Computed values

compound & space group & system & functional & remark & result \\
\hline
M'-LuTaO4 & P2/c & interstitial Lu & r2SCAN with HSE06 band edges & - & zero-phonon transition energy for hole capture by the q = +2 defect 4.09 eV; lattice relaxation energy for hole capture by the +2 charge state 0.71 eV; ⟨ħω⟩ (h⁺ capture, initial q = +2) 62 meV; classical hole capture barrier (q = +2) 4.05 eV; luminescence peak if a centre of charge +2 captures a hole radiatively 3.38 eV; free-to-bound emission linewidth at room temperature (hole capture in charge state +2) 0.54 eV \\
Ba2LaB18 & P4/mmm & (001) surface, ending in half a plane of Ba over B, 4 B, B and Ba & r²SCAN & - & work function 2.43 eV \\
orthorhombic BaS6 & Pbca & - & r2SCAN+rVV10 & - & ΔH_f -0.66 eV per atom \\
β-Si3N4 & P63/m & C on Si's site next to C on Si's site & HSE & - & (+/0) CTL above the VBM 1.32 eV; (+/0) CTL below the CBM 4.46 eV; (0/2−) CTL above the VBM 3.20 eV; (0/2−) CTL below the CBM 2.58 eV \\
GaP & - & interstitial argon diffusion, zinc-blende, net charge 0 & HSE & - & migration energy barrier for 3D percolation 0.90 eV \\
monoclinic Ca5Si2N6 & C2/m & - & r²SCAN & - & distance to the convex hull 0.0 meV/atom; E_coh 5.08 eV per atom; theoretical density 3.08 g cm⁻³ \\
monoclinic Ca2PtSnO6 & P21/c & fluorine replacing oxygen, 4e (0.14, 0.2, 0.45) & r2SCAN with HSE06 band edges & further charges may be stable & number of unpaired electrons in the +1 charge state 0.00; number of unpaired electrons in the 0 charge state 1 \\
zinc-blende InP & - & selenium replacing phosphorus neighboring selenium replacing phosphorus & HSE & - & binding energy E_b for E_F at the VBM (energy released on pairing) -0.28 eV; binding energy E_b for E_F at midgap (energy released on pairing) -0.28 eV; binding energy E_b for E_F at the CBM (energy released on pairing) -0.28 eV; binding energy E_b for neutral pair from neutral constituents (energy released on pairing) -0.28 eV \\
tetragonal Ta2RuPtSn2 & I-42d & antimony replacing tin & r2SCAN with HSE06 band edges & further charges may be stable & (+/0) CTL above the VBM 1.44 eV; (+/0) CTL below the CBM 0.01 eV \\
monoclinic ZrO2 & P21/c & C on O's site next to Ge on Zr's site & PBE0 & the host may rearrange around C_O(+4) & binding energy E_b for C_O⁴⁺ + Ge_Zr⁰ → (C_O–Ge_Zr)⁴⁺ (energy released on pairing) 2.40 eV \\
monoclinic RbC4N5 & P21/c & missing carbon atom, 4e (0.45, 0.74, 0.65) & r2SCAN with HSE06 band edges & - & (+/0) CTL above the VBM 0.95 eV; (+/0) CTL below the CBM 4.04 eV; (0/−) CTL above the VBM 4.05 eV; (0/−) CTL below the CBM 0.94 eV \\
MgCdO2 & R3m & Al on Mg's site & HSE & - & (+/0) CTL above the VBM 2.11 eV; (+/0) CTL below the CBM 0.06 eV \\
orthorhombic BaTm2CoO5 & Pnma & (001) surface plane, Co termination above 2 O & r2SCAN+U & 4f levels left out & energy of the lowest unoccupied surface state below the CBM 0.74 eV; mean tensile surface stress (τ_11 + τ_22)/2 0.1 N/m \\
cubic TmRh3B & Pm-3m & (110) surface plane, a half layer of Rh termination above TmRhB & r²SCAN & - & displacement of surface rhodium atoms away from the middle of the slab -0.20 angstrom \\
orthorhombic MgSeO3 & Pnma & missing magnesium atom, at the allowed chemical potentials that minimize its formation energy & r2SCAN with HSE06 band edges & - & formation energy for E_F in the middle of the band gap 0.13 eV \\
orthorhombic SrY2O4 & Cmcm & manganese replacing yttrium & r2SCAN with HSE06 band edges & further charges may be stable & number of unpaired electrons in the +2 charge state 2; number of unpaired electrons in the +1 charge state 3; number of unpaired electrons in the 0 charge state 4; number of unpaired electrons in the -1 charge state 5 \\